Simulation summary

At the DD-RSH-CAM level, ordered Ge0.75Si0.25O2 (Pmmm) shows a theoretical minimum direct energy gap of 6.267 eV.
At the WC level, PtCaH2 (R-3m) shows a theoretical minimum direct energy gap of 0.788 eV.
According to PBEsol, LaGaOSeS (P21/m) has a ΔEf of -1.89 eV/atom.
According to MACE-MPA-0 (machine-learned potential), VCdMgO4 (Cm) (remark: doubtful: the cell and its end members may not have kept one structure) has a mixing energy relative to Mg2VO4 and Cd2VO4 in the C2/m structure of 18.91 meV/atom.
According to BEEF-vdW, Zn5Au (P-62m) (remark: without LO-TO splitting) has an ω_max(Γ) of 170 1/cm.
At the rVV10 level, BiSb3S4Te2 (Pm) shows an average bond length from Bi to its 3 closest atoms of 2.918 Å and an average bond length from Sb to its 3 closest atoms of 2.710 Å.
At the r2SCAN level, TlNO3 (R3m) (remark: doubtful: it relaxed to a cell whose proportions differ from the given one's by over 8%) shows an incompressibility of 20 GPa. In experiments on TlNO3 (Pnma), the bulk modulus is 23.5 GPa.
According to HSE06, double perovskite NbAlSr2O6 has a ΔEf of -3.15 eV/atom.
According to MS2, rutile MoO2 (P42/mnm) has a theoretical VBM–CBM gap of 0.00 eV.
According to HSE06, MoNb (Amm2) has a ΔEf of -0.08 eV/atom.
At the HSE06 level, Sr6S5Se (C2/m) shows an atomic volume of 28.1 A^3/atom.
According to SevenNet-0 (machine-learned potential), ordered Ge0.25Si0.75C (P-4m2) has an atomic volume of 10.9 A^3/atom.
According to PBEsol, In3AuAs2Te2 (P-4m2) (sheared by +6.75% between the [110] and [001] axes) (remark: without LO-TO splitting) has an ω_max(Γ) of 207 1/cm.
According to optB88-vdW+U, MnTe (Cmc21) ([100] axis strained uniaxially by +0.8%) has a net magnetic moment μ of 0.00 μ_B/atom.
At the HSE06 level, GaIn2Ag3Te6 (C2) shows a theoretical VBM–CBM gap of 0.64 eV.
At the PET-OMat-S (machine-learned potential) level, Ca2AlSi3 (Imm2) shows a polycrystalline shear modulus in the Voigt-Reuss-Hill approximation of 31.14 GPa, an isotropic Young's modulus in the Voigt–Reuss–Hill (VRH) scheme of 79.20 GPa, a ν (Hill average) of 0.272, a longitudinal sound velocity vl (polycrystalline) of 6.341 km/s, a speed of sound (shear waves, polycrystal) of 3.551 km/s and a Debye temperature from elastic constants of 423.5 K.
According to optB86b-vdW+U, Bi2Mg2O7 (C2/m) (fixed Mg2V2O7 cell) has a theoretical minimum direct energy gap of 0.447 eV.
According to PET-OMAD-S (machine-learned potential), ordered MgHf0.5Zr1.5In3 (I4mm) (at a pressure of 3 GPa) has an atomic volume of 20.6 A^3/atom.
According to rev-vdW-DF2, Nb4CN2 (I-4m2) has an average DOS within approximately ±0.2 eV of the Fermi level of 0.492 states/eV per atom.
According to LDA, ordered Sn0.5Si0.5P (I-42d) has an average DOS within approximately ±0.2 eV of the Fermi level of 0.139 states/eV per atom.
At the LDA level, ZnCdMgTe3 (Cm) shows a theoretical VBM–CBM gap of 0.89 eV.
According to GFN1-xTB (tight binding), Si4CGe3 (P-4m2) (remark: without LO-TO splitting) has an ω_max(Γ) of 440 1/cm.
According to AM05, AlBNP (Pmc21) has a theoretical minimum direct energy gap of 1.010 eV.
At the r2SCAN level, Sn4ScZrY2 (Cm) shows a ΔEf of -0.71 eV/atom.